Calculated properties

compound & space group & case & theory & remark & defect formation enthalpy ΔHf [eV] \\
\hline
BaPd2Al9 & P6/mmm & neutral Al vacancy (2-fold site), 24-atom cell, from the pure elements & vdW-DF3-opt1 & doubtful: it includes the strain energy of another functional's geometry & 0.28 \\
ZnAgHf & P-62m & neutral Ag_Hf center, 27-atom supercell, elemental reference states & r²SCAN & - & 0.80 \\
Al4P3As & Amm2 & neutral As vacancy, 32-atom cell, from the pure elements & LDA & doubtful: it includes the strain energy of another functional's geometry & 4.08 \\
Sn3Ge5Se3Te5 & Pm & neutral Sn_i center, 32-atom supercell, elemental reference states & OFR2 & doubtful: it includes the strain energy of another functional's geometry & 1.23 \\
Zr2O & P312 & neutral V_Zr center (site 1 of 2), 36-atom host supercell, Zr-rich regime & PBEsol & - & 2.55 \\
Sn2GeSi & I-42d & neutral Ge vacancy, 32-atom cell, from the pure elements & HSE06 & doubtful: it includes the strain energy of another functional's geometry & 2.32 \\
ZnCaTeO5 & C2/c & neutral V_Zn center, 32-atom supercell, elemental reference states & SevenNet-0 (machine-learned potential) & - & 5.55 \\
Y4Al2O9 & P21/c & neutral O vacancy (site 4 of 9), 60-atom cell, from the pure elements & HSE06 & - & 6.28 \\
ordered AlP0.25As0.75 & Pm & neutral Al_P center, 32-atom supercell, elemental reference states & PBEsol & - & 4.16 \\
VNb2Ta2N5 & P-6m2 & neutral vanadium-on-Ta antisite, 40-atom supercell, elemental reference states & r²SCAN & - & 0.18 \\
Pt2Ta2Se5Te3 & P3m1 & neutral Li_i center, 36-atom supercell, elemental reference states & SOGGA & doubtful: it includes the strain energy of another functional's geometry & -1.28 \\
AuFe4V & F-43m & neutral vanadium-on-Fe antisite, 24-atom supercell, elemental reference states & r²SCAN & doubtful & 0.21 \\
Hf5S6Se2Te2 & Cm & neutral Te vacancy (site 1 of 2), 30-atom cell, from the pure elements & HSE06+D3(BJ) & doubtful: it includes the strain energy of another functional's geometry & 3.62 \\
MnTi2Ba3O9 & P-3m1 & neutral O_i center, 45-atom supercell, elemental reference states & vdW-DF2 & doubtful: it includes the strain energy of another functional's geometry & 2.94 \\
PtRh2Fe & P4/mmm & neutral V_Fe center, 32-atom supercell, elemental reference states & HSE06 & doubtful: it includes the strain energy of another functional's geometry & 3.14 \\
Ta3VN4 & P-6m2 & neutral Ta-on-V antisite, 32-atom cell, from the pure elements & PET-OMat-S (machine-learned potential) & - & -0.29 \\
TiSi3TaC5 & P3m1 & neutral V_C center (site 1 of 5), 40-atom supercell, elemental reference states & PBEsol & - & 0.84 \\
Co5CrAs & P4/mmm & neutral Cr_As center, 28-atom supercell, elemental reference states & r²SCAN & doubtful & 2.55 \\
In2MoSbO8 & Cmmm & neutral V_O center (next to 1 Mo), 24-atom supercell, elemental reference states & LDA & not the ground state; doubtful: it includes the strain energy of another functional's geometry & 4.24 \\
Mn3Cs2Se4 & Ibam & neutral V_Se center, 36-atom supercell, elemental reference states & HSE06 & not the ground state; doubtful: it includes the strain energy of another functional's geometry & 3.80 \\
PtRh3 & P6_3/mmc & neutral Rh_Pt center, 24-atom host supercell, Pt-rich regime & HSE06 & doubtful: it includes the strain energy of another functional's geometry & -0.13 \\
AlLa2Si2 & P4/mbm & neutral La_Al center, 30-atom supercell, elemental reference states & BEEF-vdW & doubtful: it includes the strain energy of another functional's geometry & 0.68 \\
ScYO3 & R-3 & neutral F_i center, 40-atom supercell, elemental reference states & LDA & doubtful: it includes the strain energy of another functional's geometry & -1.24 \\
Fr3TeSe & P-6 & neutral Te_Se center, 30-atom supercell, elemental reference states & MS-PBEl & doubtful: it includes the strain energy of another functional's geometry & 0.34 \\
CrW2S4Se2 & P3m1 & neutral V_S center (site 3 of 4), 36-atom supercell, elemental reference states & r²SCAN & doubtful: it includes the strain energy of another functional's geometry & 3.51 \\
Sc5AlN6 & P-3m1 & neutral N vacancy (site 3 of 3), 48-atom cell, from the pure elements & r²SCAN & - & 4.11 \\
LaNi2GeN & C2/c & neutral N vacancy, 30-atom cell, from the pure elements & PET-OMat-S (machine-learned potential) & - & 1.33 \\
Sc4PSe2S & P2/m & neutral V_Sc center (next to 2 P, 1 S and 3 Se), 32-atom supercell, elemental reference states & r2SCAN+rVV10 & - & 2.15 \\
Y8S7 & I4/mmm & neutral Y vacancy (site 3 of 3), 30-atom cell, S-rich & LDA & doubtful: it includes the strain energy of another functional's geometry & -1.75 \\
Ga7As2Sb5 & Cm & neutral Sb vacancy (site 1 of 5), 42-atom cell, from the pure elements & r2SCAN+D4 & doubtful: it includes the strain energy of another functional's geometry & 2.98 \\
SnZrSr2O6 & C2/m & neutral V_Sr center, 30-atom supercell, elemental reference states & r2SCAN+D3(BJ)-ATM & doubtful: it includes the strain energy of another functional's geometry & 10.13 \\
ZnHg3CdTe5 & Cm & neutral V_Te center (site 4 of 5), 30-atom supercell, elemental reference states & r²SCAN & - & 2.69 \\